At the r²SCAN+rVV10 level, isolated Pd atom on defective free-standing ML 1H-WSe$_2$ (one V_Se, upper Se sublayer) (adsorption from the upper side, 80 sheet atoms per supercell) shows a HOMO level, with the atom-side vacuum level as zero of -5.26 eV and a lowest unoccupied level relative to vacuum on the atom side of -3.79 eV. At the r²SCAN+rVV10 level, lone zinc atom on a free-standing one-layer 1H-WS$_2$ membrane with a small pore of two neighbouring missing S columns (adsorption minimum, periodically repeated 77-atom sheet) shows a HOMO level, with the atom-side vacuum level as zero of -5.53 eV and a lowest unoccupied level relative to vacuum on the atom side of -4.76 eV. At the r²SCAN+rVV10 level, single Ir adatom on a free-standing h-BN monolayer containing a single N vacancy (adsorption from the upper side, 71 sheet atoms per supercell) shows a HOMO level, with the atom-side vacuum level as zero of -5.42 eV and a lowest unoccupied level relative to vacuum on the atom side of -2.32 eV. At the r²SCAN+rVV10 level, one Ru atom on free-standing monolayer h-BN with a six-atom hole (one ring) (where it lands, in a periodic sheet of 66 atoms) shows a HOMO level, with the atom-side vacuum level as zero of -4.98 eV and a lowest unoccupied level relative to vacuum on the atom side of -3.80 eV. According to HSE06+rVV10 on r²SCAN+rVV10 geometries, one Nb atom on suspended single-layer 1H-WS$_2$ with two vertically aligned S vacancies, one per face (adsorption minimum, periodically repeated 79-atom sheet) has a HOMO level, with the atom-side vacuum level as zero of -5.09 eV and a lowest unoccupied level relative to vacuum on the atom side of -3.89 eV. According to HSE06+rVV10 on r²SCAN+rVV10 geometries, one Mo atom on free-standing monolayer h-BN with a 21.8° tilt boundary of pentagons and heptagons, with B-B bonds (where it lands from above, in a periodic sheet of 96 atoms) (remark: the cell has a second, opposite boundary) has a HOMO level, with the atom-side vacuum level as zero of -4.40 eV and a lowest unoccupied level relative to vacuum on the atom side of -2.30 eV. According to HSE06+rVV10 on r²SCAN+rVV10 geometries, one Mn atom on free-standing pristine monolayer GaSe (where it lands, in a periodic sheet of 64 atoms) has a HOMO level, with the atom-side vacuum level as zero of -5.11 eV and a lowest unoccupied level relative to vacuum on the atom side of -4.07 eV. According to r²SCAN+rVV10, individual Au atom on a substrate-free, vacancy-free h-BN single layer (adsorption minimum, periodically repeated 72-atom sheet) has a HOMO level, with the atom-side vacuum level as zero of -5.36 eV and a lowest unoccupied level relative to vacuum on the atom side of -3.94 eV.